Computed values

When substitutional Fe on the Ni site (FeNi) in MgNiSi3 in No. 12 (1 out of 10) is calculated with hybrid DFT (HSE06), the substitution energy is 1.60 eV. When Ni4Au2Sn7 (100) in No. 12 (6.6-Å-thick slab) is calculated with hybrid DFT (HSE06) (remark: doubtful: it includes the strain energy of another functional's geometry), the surface energy is 0.93 J/m2.